First-principles data

Q: What does r2SCAN with semicore states give for an O atom (bonded to 2 In, 1 Ga and 1 Zn at 1.81 to 2.37 Å) in amorphous InGaZnO4 (cooled at 270 K/ps) (defect-free, quenched sample 5) (remark: such values missed their lab check; a learned potential made the glass)?
A: The ¹⁷O quadrupole coupling constant (C_Q) is -4.79 MHz.